| crystal | space group | method | remark | result |
|---|---|---|---|---|
| triclinic NaCdSe | #2 | r2SCAN+rVV10 shifted to the HSE06 gap | - | calculated onset above band gap 0.32 eV; onset of direct absorption at 10 per μm 2.78 eV; direct absorption at 589 nm 2.4 per μm; efficiency of an ideal solar cell 0.5 μm thick by direct absorption 17.9 % |
| Cs2PbBr3Cl | Immm | r2SCAN shifted to the HSE06 gap with spin–orbit coupling | - | calculated onset above band gap 0.00 eV; onset of direct absorption at 10 per μm 3.44 eV; direct absorption at 589 nm 3.5 per μm; efficiency of an ideal solar cell 0.5 μm thick by direct absorption 21.2 % |
| tetragonal K₂AgNiCl₆ | #87 | r2SCAN+U shifted to the HSE06 gap | - | calculated onset above band gap 0.33 eV; onset of direct absorption at 10 per μm 1.30 eV; direct absorption at 589 nm 22 per μm; efficiency of an ideal solar cell 0.5 μm thick by direct absorption 18.2 % |
| monoclinic K₂CdNpS₄ | #10 | r2SCAN+rVV10 shifted to the HSE06 gap | - | calculated onset above band gap 0.16 eV; onset of direct absorption at 10 per μm 3.52 eV; direct absorption at 589 nm 0.00 per μm; efficiency of an ideal solar cell 0.5 μm thick by direct absorption 10.8 % |
| monoclinic CoTa₂S₆ | #12 | r2SCAN+rVV10 shifted to the HSE06 gap | - | calculated onset above band gap 0.32 eV; onset of direct absorption at 10 per μm 0.85 eV; direct absorption at 589 nm 22 per μm; efficiency of an ideal solar cell 0.5 μm thick by direct absorption 10.1 % |
| tetragonal Cr₂MoO₆ | #136 | r2SCAN+U shifted to the HSE06 gap | - | calculated onset above band gap 0.25 eV; onset of direct absorption at 10 per μm 2.59 eV; direct absorption at 589 nm 0.00 per μm; efficiency of an ideal solar cell 0.5 μm thick by direct absorption 12.3 % |
| triclinic NaMnTiS₃ | #2 | r2SCAN shifted to the HSE06 gap | - | calculated onset above band gap 0.17 eV; onset of direct absorption at 10 per μm 1.84 eV; efficiency of an ideal solar cell 0.5 μm thick by direct absorption 24.4 % |
| monoclinic Tl₂CeSmS₄ | #10 | r2SCAN+rVV10 shifted to the HSE06 gap | 4f levels left out | calculated onset above band gap 0.27 eV; onset of direct absorption at 10 per μm 4.81 eV; direct absorption at 589 nm 0.00 per μm; efficiency of an ideal solar cell 0.5 μm thick by direct absorption 7.8 % |
| Cs2KVI6 | C2/m | r2SCAN+U+rVV10 shifted to the HSE06 gap | - | calculated onset above band gap 0.21 eV; onset of direct absorption at 10 per μm 3.42 eV; direct absorption at 589 nm 0.26 per μm; efficiency of an ideal solar cell 0.5 μm thick by direct absorption 17.1 % |
| monoclinic HgAsS₂ | #5 | r2SCAN+rVV10 shifted to the HSE06 gap | - | calculated onset above band gap 0.73 eV; onset of direct absorption at 10 per μm 2.99 eV; direct absorption at 589 nm 0.00 per μm; efficiency of an ideal solar cell 0.5 μm thick by direct absorption 7.8 % |
| Mg5Ti13O30 | Cm | r2SCAN+U shifted to the HSE06 gap | - | calculated onset above band gap 0.11 eV; onset of direct absorption at 10 per μm 1.14 eV; direct absorption at 589 nm 3.1 per μm; efficiency of an ideal solar cell 0.5 μm thick by direct absorption 24.6 % |
| C14H12N4O5 | P-1 | r2SCAN+rVV10 shifted to the HSE06 gap | - | calculated onset above band gap 0.03 eV; onset of direct absorption at 10 per μm 2.37 eV; direct absorption at 589 nm 0.00 per μm; efficiency of an ideal solar cell 0.5 μm thick by direct absorption 15.3 % |
| Sr2CuAgSb2 | P-6m2 | r2SCAN+rVV10 shifted to the HSE06 gap | - | calculated onset above band gap 1.08 eV; onset of direct absorption at 10 per μm 2.04 eV; direct absorption at 589 nm 12 per μm; efficiency of an ideal solar cell 0.5 μm thick by direct absorption 4.6 % |
| Fr2TiS3 | Cmcm | r2SCAN+rVV10 shifted to the HSE06 gap | - | calculated onset above band gap 0.00 eV; onset of direct absorption at 10 per μm 2.35 eV; direct absorption at 589 nm 0.00 per μm; efficiency of an ideal solar cell 0.5 μm thick by direct absorption 16.6 % |
| monoclinic KSbS₃ | #4 | r2SCAN+rVV10 shifted to the HSE06 gap | - | calculated onset above band gap 0.11 eV; onset of direct absorption at 10 per μm 2.80 eV; direct absorption at 589 nm 0.00 per μm; efficiency of an ideal solar cell 0.5 μm thick by direct absorption 10.9 % |
| tetragonal Sr₄Fe₃WO₁₂ | #123 | r2SCAN+U shifted to the HSE06 gap | - | calculated onset above band gap 0.22 eV; onset of direct absorption at 10 per μm 1.55 eV; direct absorption at 589 nm 15 per μm; efficiency of an ideal solar cell 0.5 μm thick by direct absorption 24.8 % |
| orthorhombic BaAg₄Se₃ | #63 | r2SCAN shifted to the HSE06 gap | - | calculated onset above band gap 0.07 eV; onset of direct absorption at 10 per μm 2.19 eV; direct absorption at 589 nm 8.6 per μm; efficiency of an ideal solar cell 0.5 μm thick by direct absorption 24.1 % |
| monoclinic CsLiCeS₃ | #11 | r2SCAN+rVV10 shifted to the HSE06 gap | - | calculated onset above band gap 0.23 eV; onset of direct absorption at 10 per μm 2.80 eV; direct absorption at 589 nm 0.00 per μm; efficiency of an ideal solar cell 0.5 μm thick by direct absorption 12.4 % |
| monoclinic Cs₃KCu₂As₂ | #6 | r2SCAN+rVV10 shifted to the HSE06 gap | - | calculated onset above band gap 0.15 eV; onset of direct absorption at 10 per μm 2.37 eV; direct absorption at 589 nm 2.5 per μm; efficiency of an ideal solar cell 0.5 μm thick by direct absorption 24.8 % |
| Mg2Cd2Te3Se | C2 | r2SCAN+rVV10 shifted to the HSE06 gap | - | calculated onset above band gap 0.08 eV; onset of direct absorption at 10 per μm 3.47 eV; direct absorption at 589 nm 0.00 per μm; efficiency of an ideal solar cell 0.5 μm thick by direct absorption 14.0 % |
| rhombohedral Sr₃U₄N₉ | #146 | r2SCAN shifted to the HSE06 gap | - | calculated onset above band gap 0.10 eV; onset of direct absorption at 10 per μm 1.22 eV; direct absorption at 589 nm 5.3 per μm; efficiency of an ideal solar cell 0.5 μm thick by direct absorption 29.5 % |
| triclinic MgMn₄Si₈O₂₂ | #2 | r2SCAN+U shifted to the HSE06 gap | - | calculated onset above band gap 0.08 eV; onset of direct absorption at 10 per μm 1.63 eV; direct absorption at 589 nm 0.00 per μm; efficiency of an ideal solar cell 0.5 μm thick by direct absorption 14.3 % |
| rhombohedral AgInS₂ | #160 | r2SCAN shifted to the HSE06 gap | - | calculated onset above band gap 0.32 eV; onset of direct absorption at 10 per μm 3.04 eV; direct absorption at 589 nm 3.1 per μm; efficiency of an ideal solar cell 0.5 μm thick by direct absorption 20.4 % |
| Cs3Sc2NpSe6 | C2/m | r2SCAN+rVV10 shifted to the HSE06 gap | - | calculated onset above band gap 0.14 eV; onset of direct absorption at 10 per μm 2.48 eV; direct absorption at 589 nm 5.3 per μm; efficiency of an ideal solar cell 0.5 μm thick by direct absorption 23.8 % |